Simulation summary

1. Zr3N4 (space group R-3m): PBEsol theoretical band gap 0.99 eV; vs experiment: Zr3N4 (cubic Th3P4 type, I-43d): band gap = 1.6 eV (direct; spectroscopy combined with theory, soft X-ray spectroscopy)
2. K₂Li₂SnTe₄ (space group C222): PBEsol (remark: doubtful) mean high-frequency relative permittivity 6.503, orientationally averaged refractive index in the long-wavelength limit 2.550
3. CdSSnTe (space group Cm): r2SCAN theoretical band gap 1.35 eV
4. Ag₂Al₂Ga (space group P3̄m1), lattice fixed to that of Pd₂GaAl₂: optB88-vdW density of states N(E) averaged over approximately EF ± 0.2 eV 0.325 states/eV per atom